4H-carborundum, complex of an O-on-C substitution and a B-on-C substitution, 4H polytype, charge +1, on the C site with 4 Si at 1.89 Å and the C site with 4 Si at 1.88 to 1.90 Å, atom: B with 4 Si at 1.85 to 1.95 Å, part of the defect | r2SCAN | ground-state partial charge on boron from Bader analysis -2.60 e
cubic boron nitride, N vacancy, net charge +3 e | r2SCAN | ⟨q_Bader⟩ over 4 B atoms at 1.9 Å from the defect centre 2.19 e | ⟨q_Bader⟩ over 12 N atoms at 2.5 Å from the defect centre -2.19 e
Al (Fm-3m), interstitial B, 108-site supercell | r2SCAN | net Bader charge of boron -3.61 e | closest B-Al contact 2.12 Å | B coordination number (CN) 6 | Ω_rel 11.0 Å^3 | isotropic elastic dipole P_iso 6.4 eV